Simulation summary

compound  symmetry  case  functional  nearest-neighbour Pb–N distance, charge state -2 [Å]  distance of the Pb atom from the lattice site, charge -2 [Å]
ScAl7N8  Cm  Pb on Al's site, an ordered alloy, on the 2a site with 4 N neighbours at a mean 1.91 Å  HSE06  2.42  0.26